First-principles data

| Compound | System | Theory | Remark | As 3d5/2 BE (vs. E_vac of the adsorbate-free surface, one-point calibration to experiment) [eV] |
|---|---|---|---|---|
| pristine GaAs(110) | surface As atom (bonded to 3 Ga, and to Si of the adsorbate; 0.2 Å below the adsorbate-free surface's top heavy atom) beside the adsorbed product of the step SiMe3(NMe2) → SiMe3* + NMe2*, surface concentration Γ = 0.74 nm⁻² | r2SCAN ΔSCF on r2SCAN+rVV10 geometries | its lab check passed, but had no case like this; its calibration, in a metal, may not carry over; the product may have lower forms | 45.90 |